DFT results

Within TASK, substitutional nitrogen (N_O) near the interface in an amorphous HfO₂-on-In₃GaZn₂O₈ stack, both layers amorphous (0.5 Å into the amorphous In3GaZn2O8 from interface 1) (remark: one site in one model; shallow levels aren't counted; includes a wider rearrangement of the stack; a more oxidized form may be more stable) is found to have a stable charge state at the VBM of amorphous In₃GaZn₂O₈ of 5 e and an equilibrium charge state at EF = EC in a-In₃GaZn₂O₈ of -1 e. Within r2SCAN, V_O–S complex near the a-Al₂O₃/a-In₃GaZn₂O₈ interface (0.4 Å into the amorphous Al2O3 from interface 1) (remark: one site in one model; shallow levels aren't counted; the passivant doesn't stay bonded at the defect; a more oxidized form may be more stable; its depth differs with its charge) is found to have a stable charge state at the VBM of amorphous In₃GaZn₂O₈ of 6 e.